| Formula | Symmetry | System | Method | Share of one kind of magnetic ion in the states at the poorer edge of the gap by DMFT [%] |
|---|---|---|---|---|
| SnV<sub>3</sub>O<sub>9</sub> | Cc | - | r2SCAN+DMFT at 600 K | 32 |
| molybdenum(III) oxide (Mo<sub>2</sub>O<sub>3</sub>) | Pbca | double counting: following, bands: r2scan, kelvin: 600 | r2SCAN+DMFT at 600 K | 0.00 |
| orthorhombic lanthanum titanium trioxide | Pnma | double counting: following, bands: pbesol, kelvin: 600 | PBEsol+DMFT at 600 K | 0.00 |
| NiAl3O5 | Pmmm | double counting: following, bands: r2scan, kelvin: 600 | r2SCAN+DMFT at 600 K | 86 |